one N2 molecule on free-standing monolayer h-BN with a triangular nine-atom hole (six B and three N) whose 9 rim atoms each carry one H, transition-state structure for through-plane transport
functional: r2SCAN+rVV10
remark: a lower path may be missing
guest harmonic frequency ω (highest mode, sheet held rigid): 2450 cm-1
ω_harm of the guest (2nd highest mode, fixed sheet): 124 cm-1